crystal	system	functional	remark	result
H/Si(110) (1 H on each first-layer Si)	reaction Si-H* + MoOCl4 → Si-(MoOCl4·H)*, 1.25 nm² surface unit cell, gas-phase pressure of 10 Pa	transition-state theory on HSE06-D3(BJ)//r2SCAN+rVV10	r2SCAN+rVV10 missed its lab check on sticking probabilities; an electron probably moves on adsorption; its electronic state is in doubt; the path was followed in a higher electronic state; the product can fall back, so it assumes a further step that takes 1 s; with estimated vibrations	log10 of the site-normalised net rate (s⁻¹) at 150 °C, parallel reactions not considered -4.9; log10 of the site-normalised net rate (s⁻¹) at 250 °C, parallel reactions not considered -6.0; log10 of the site-normalised net rate (s⁻¹) at 350 °C, parallel reactions not considered -6.8; log10 of the site-normalised net rate (s⁻¹) at 450 °C, parallel reactions not considered -7.3
bare Cu(111)	reaction [C2H4S2]H* + HfCl4 → [C2H4S2]HfCl3* + HCl at a full inhibitor layer of 1,2-ethanedithiol (bound by ethanedithiol → C2H5S2* + ½ H2; 6.1 per nm²), 1.48 nm² cell, gas at 10 Pa	transition-state theory on optB88-vdW//r2SCAN+rVV10	not checked against measurements; an unconfirmed saddle; the separated products may be too high; with estimated vibrations	log10 of the site-normalised net rate (s⁻¹) at 150 °C, parallel reactions not considered -0.9; log10 of the site-normalised net rate (s⁻¹) at 250 °C, parallel reactions not considered -0.7; log10 of the site-normalised net rate (s⁻¹) at 350 °C, parallel reactions not considered -0.6
amorphous Al2O3 with 7.2 OH per nm²	reaction O-H* + InCp → O-In* + CpH (InCp = (cyclopentadienyl)indium) at a full inhibitor layer of (dimethylamino)trimethylsilane (bound by SiMe3(NMe2) + H* → SiC3H9* + C2H7N; 2.7 per nm²), less one molecule per cell,, 1.11 nm² cell, gas at 10 Pa	transition-state theory on rev-vdW-DF2//r2SCAN+rVV10	not checked against measurements; one patch of a glass that a learned potential made; the slab has a lower form; with estimated vibrations	log10 of the site-normalised net rate (s⁻¹) at 150 °C, parallel reactions not considered 1.0; log10 of the site-normalised net rate (s⁻¹) at 250 °C, parallel reactions not considered 0.8; log10 of the site-normalised net rate (s⁻¹) at 350 °C, parallel reactions not considered 0.7
bare Ru(0001) surface	reaction [C6H6N]* + CoCp2 → C5H5* + [C6H6N]Co(C5H5)* (CoCp2 = bis(cyclopentadienyl)cobalt) at a full inhibitor layer of aniline (bound by aniline → C6H6N* + ½ H2; 1.9 per nm²), 1.57 nm² surface unit cell, gas-phase pressure of 10 Pa	transition-state theory on optB88-vdW//r2SCAN+rVV10	not checked against measurements; the product can fall back, so it assumes a further step that takes 1 s; with estimated vibrations	log10 of the site-normalised net rate (s⁻¹) at 150 °C, parallel reactions not considered -5.4; log10 of the site-normalised net rate (s⁻¹) at 250 °C, parallel reactions not considered -7.0; log10 of the site-normalised net rate (s⁻¹) at 350 °C, parallel reactions not considered -8.2